DFT results

Compound; Symmetry; System; Functional; Remark; Defect formation energy [eV]
monoclinic Co2AgCu; Cm; neutral antisite copper on the cobalt sublattice (next to 9 Co and 3 Cu), 36 atoms per supercell, pure elements as reference; SevenNet-0 (machine-learned potential); -; 0.4
monoclinic HfNb11; C2/m; neutral niobium monovacancy (site 5 of 5), Nb-rich limit, 36-atom supercell; r²SCAN; -; 2.8
trigonal Na3Ba3PBi2; P31m; neutral barium monovacancy, 27 atoms per supercell, pure elements as reference; r2SCAN+D3(BJ); -; 4.0
Sr2Au4InGa3; P-4m2; neutral Au vacancy (site 1 of 3), 30-atom cell, from the pure elements; mBEEF; doubtful: it includes the strain energy of another functional's geometry; 1.4
monoclinic ordered Cd0.2Zn0.8Te; Cm; neutral tellurium monovacancy (site 2 of 5), 30 atoms per supercell, pure elements as reference; HSE; doubtful: it includes the strain energy of another functional's geometry; 2.6
triclinic Sc2Co2Si; P-1; neutral cobalt monovacancy, 30 atoms per supercell, pure elements as reference; GGA-PBEsol; -; 1.6
tetragonal Ta3TiVC5; I4mm; neutral carbon monovacancy (next to 5 Ta and 1 Ti), 50 atoms per supercell, pure elements as reference; PET-OMAD-S (machine-learned potential); -; 0.6
tetragonal Ga4N3P; I-42m; neutral phosphorus monovacancy, 32 atoms per supercell, pure elements as reference; GGA-PBEsol; -; 2.6
HfTiIr2Co2Zn2; P-4m2; neutral Zn vacancy (site 1 of 2), 32-atom cell, from the pure elements; MACE-MPA-0 (machine-learned potential); -; 2.5
monoclinic In2AlP2As; Cm; neutral antisite indium on the aluminum sublattice, 36 atoms per supercell, pure elements as reference; MACE-MPA-0 (machine-learned potential); -; 0.8
orthorhombic ordered In0.75Ga0.25As; Pmm2; neutral gallium monovacancy, 32 atoms per supercell, pure elements as reference; BEEF-vdW; -; 3.2
SrMgAl3; I-4m2; neutral Sr vacancy, 45-atom cell, from the pure elements; HSE; doubtful: it includes the strain energy of another functional's geometry; 3.1
orthorhombic Ca2CdSbBi; Cmc2_1; neutral antisite antimony on the cadmium sublattice, 30 atoms per supercell, pure elements as reference; PET-OMat-S+D3(BJ) (machine-learned potential); -; 1.4
rhombohedral Fe4CoAl2; R-3m; neutral antisite iron on the aluminum sublattice, 28 atoms per supercell, pure elements as reference; HSE; doubtful: it includes the strain energy of another functional's geometry; -0.2
Y8CGe3Te4; R-3m; neutral Y interstitial, 32-atom cell, from the pure elements; r²SCAN; doubtful; 2.5
trigonal Ca3Pd2Ga3Ge; P31m; neutral antisite germanium on the gallium sublattice, 27 atoms per supercell, pure elements as reference; GGA-PBEsol; -; 0.1
orthorhombic ordered In0.2Ga0.6Al0.2N; Imm2; neutral nitrogen monovacancy (site 1 of 5), 50 atoms per supercell, pure elements as reference; SevenNet-l3i5+D3(BJ) (machine-learned potential); -; 5.3
VNiGa; P63/mmc; neutral Ga vacancy, 36-atom cell, from the pure elements; MACE-MPA-0 (machine-learned potential); -; 1.7
Zn4SSeTe2; I-4; neutral S-on-Se antisite, 32-atom cell, from the pure elements; r²SCAN; -; -0.2
orthorhombic La2NiCuSi4; Amm2; neutral antisite copper on the silicon sublattice (site 1 of 4), 32 atoms per supercell, pure elements as reference; HSE; doubtful: it includes the strain energy of another functional's geometry; 1.0
rhombohedral BaSn4Sb2; R-3m; neutral tin monovacancy (4-fold site), 28 atoms per supercell, pure elements as reference; GGA-PBEsol; doubtful; 0.0
monoclinic Sc6SnSe5; C2/m; neutral selenium monovacancy (site 1 of 3), 36 atoms per supercell, pure elements as reference; r²SCAN; -; 4.1
Mg4IrRhSn2; P-6m2; neutral Rh-on-Mg antisite (next to 1 Ir, 4 Mg, 3 Rh and 3 Sn), 32-atom cell, from the pure elements; BEEF-vdW; doubtful: it includes the strain energy of another functional's geometry; 0.1
tetragonal YPt5As; P4/mmm; neutral platinum monovacancy (10-fold site), 28 atoms per supercell, pure elements as reference; PET-OMAD-S (machine-learned potential); -; 1.3